## hydroxylated (101) face of α-cristobalite SiO2 with 4.9 OH nm⁻² present as single silanols, band of the antisymmetric deformation of CH3 bonded to Si (6 modes per cell) at the reacting site after the step Hf-O-H* + SiMe3(NMe2) → Hf-O-SiMe3* + HNMe2 (earlier: HfCl4 binds at O-H and loses Cl as HCl, then H2O replaces the grafted group's Cl with OH, releasing HCl (three times)), cell area 1.6 nm²
rev-vdW-DF2 results
remark: not checked against measurements; another conformer than in r2SCAN+rVV10; the product may have lower forms
I_IR per cell (E ⊥ surface): 3.3 km/mol